crystal & symmetry & system & method & result \\
\hline
RbKCl2 & P4/mmm & (110) surface, 9.4 Å film & DFT (LDA) & ionization potential 6.3 eV \\
Si$_{3}$Y$_{5}$ & P6$_{3}$/mcm & substitutional bismuth impurity at the silicon site (Bi$_{\mathrm{Si}}$), 8.33% Bi & DFT-PBEsol & density of states within about 0.4 eV of the Fermi level 0.683 states/eV per atom \\